DFT results

Compound, Space group, System, Theory, Remark, ²⁵Mg Fermi contact term a_iso [MHz], Dipolar hyperfine constant b(²⁵Mg) with A∥ = a + 2b [MHz]
InGaZnO4 (indium gallium zinc oxide), P2/m, "vacancy–Mg defect pair (V(Zn)–Mg(Zn)), Ga and Zn ordered in rows, charge -1, spin 1/2, about C1 symmetry, nucleus: Mg with 5 O at 1.98 to 2.09 Å, part of the defect, 4.02 Å from the atom with the most spin", HSE06, this charge is never the stable one; the isotropic part lacks core polarization, 0.02, -0.06
low quartz (SiO2), -, "Mg–C defect pair (Mg(Si)–C(O)), charge 0, spin 1, about C1 symmetry, nucleus: Mg with 4 O at 1.84 to 2.21 Å, part of the defect, 2.84 Å from the atom with the most spin", PBEsol on HSE06 geometries, the ground state is unsure; the isotropic part lacks core polarization, -1.85, -0.23
bixbyite In2O3, Ia-3, "vacancy–Mg defect pair (V(In)–Mg(In)), charge -1, spin 1/2, on the In site with 6 O at a mean 2.18 Å and the In site with 6 O at a mean 2.19 Å, about C1 symmetry, nucleus: Mg with 5 O at 2.05 to 2.15 Å, part of the defect, 2.52 Å from the atom with the most spin", HSE06, the isotropic part lacks core polarization, 0.46, -0.20
MgO (magnesium oxide), -, "vacancy–vacancy defect pair (V(O)–V(Mg)), charge +1, spin 1/2, about C4v symmetry, nucleus: Mg with 6 O at 2.00 to 2.24 Å, 2.24 Å from the atom with the most spin", r²SCAN on HSE06 geometries, the isotropic part lacks core polarization, 4.62, -0.62